{"compound": "amorphous Al2O3 with 7.2 OH/nm²", "system": "reaction MoCl5 → MoCl4* + Cl* at a full inhibitor layer of iodoethane (bound by EtI + H* → C2H5* + HI; 4.5 per nm²), less one molecule per cell,, in-plane cell area 1.11 nm², pressure of the gas 10 Pa", "method": "transition-state theory on optB88-vdW//r²SCAN+rVV10", "remark": "not checked against measurements; a higher saddle may lie on the way; a product has no bond to the surface, and might desorb; a surface atom is drawn up, over an unknown barrier; an unconfirmed saddle; one patch of a glass that a learned potential made; other bonds change too; the product can fall back, so it assumes a further step that takes 1 s; the slab has a lower form; with estimated vibrations", "log10 of the net rate per site in s⁻¹ at 250 °C, ignoring competing reactions": 1.9, "log10 of the net rate per site in s⁻¹ at 400 °C, ignoring competing reactions": -0.9, "log10 of the net rate per site in s⁻¹ at 550 °C, ignoring competing reactions": -3.2}
{"compound": "amorphous SiO2 with an OH coverage of 4.1 nm⁻²", "system": "etch step (*O)3Si(OH) + HF(g) → (*O)2SiF(OH) + *OH (HF breaking the Si-O back bond), 1.45 nm² cell, Si site starting with 1.59, 1.61, 1.64 and 1.65 Å bonds to O", "method": "ωB97M-V//r²SCAN+rVV10", "remark": "not checked against measurements; one patch of a glass that a learned potential made; one site of one small amorphous model; the surface is metastable, as it has a lower form", "reactant adsorption energy before reaction (negative means binding) [eV]": -0.62, "reaction energy referenced to the separated reactants [eV]": -0.15, "ΔE_rxn (separated reactants → product, most favourable site found) [eV]": -1.39}
{"compound": "Ge (Fd-3m) with Ga on 0.463% of the Ge sites (2.0×10²⁰ cm⁻³)", "system": "periodic array of neutral dopants, at the undoped r2SCAN lattice, no spin-orbit coupling, conduction band edge taken at L", "method": "TASK on r²SCAN geometries", "remark": "the same calculation in HSE06 missed its lab check; the band edge that is followed isn't the host's outermost in this method", "calculated change in E_g on adding as many holes to the undoped host in jellium [eV]": 0.002}
{"compound": "1T-hafnium(IV) sulfide", "space_group": "P-3m1, trigonal", "system": "antimony on the hafnium site, at the chemical-potential limit giving the lowest formation energy, Δμ(Sb) = -0.56 eV, Δμ(Hf) = -5.1 eV (elemental references)", "method": "r²SCAN+rVV10 with HSE06 band edges", "remark": "not checked against measurements", "defect formation energy of the +1 charge state for E_F at the valence band edge [eV]": 0.03, "defect formation energy of the -1 charge state for E_F at the valence band edge [eV]": 1.44}
{"compound": "elementary step NH3* + * → NH2* + H* on Mo(111)", "method": "r²SCAN+rVV10//rev-vdW-DF2", "remark": "not checked against measurements", "ΔE of reaction with adsorbates at infinite separation [eV]": -0.80}
{"compound": "germanium", "system": "gold in an interstitial position, q = +1, no scattering by free electrons or holes", "method": "HSE06 (partly with r²SCAN force constants) + T-matrix and Boltzmann transport", "remark": "the same calculation in r2SCAN missed its lab check on dopants that give free carriers; rough, as an atom is too loosely held to be harmonic", "defect concentration for a 10% reduction in lattice thermal conductivity at 300 K [cm^-3]": 2.6e+18, "defect concentration for a 50% reduction in lattice thermal conductivity at 300 K [cm^-3]": 5.9e+19}
{"compound": "rutile-type TiO2 with 4 substitutional F on the O sublattice and 1 vacancy on the Ti sublattice per 16-formula-unit cell", "system": "stress-free P1 cell, most stable atomic arrangement found, axes from the ideal rutile unit cell (a ≤ b)", "method": "PBEsol on r²SCAN+rVV10 geometries", "remark": "not checked against measurements", "mean Born dynamical charge of fluorine in the a direction [e]": -1.73, "mean Born effective charge Z*_bb of F [e]": -1.69, "mean Born effective charge Z*_cc of F [e]": -1.72}
{"compound": "gallium monoarsenide", "system": "barium on the gallium site", "method": "HSE06", "closest barium–arsenic distance, charge state +1 [Å]": 2.96, "Δr(Ba) from the lattice site, q = +1 [Å]": 1.26, "closest barium–arsenic distance, charge state 0 [Å]": 2.93, "Δr(Ba) from the lattice site, q = 0 [Å]": 1.16, "closest barium–arsenic distance, charge state -1 [Å]": 2.91, "Δr(Ba) from the lattice site, q = -1 [Å]": 1.07}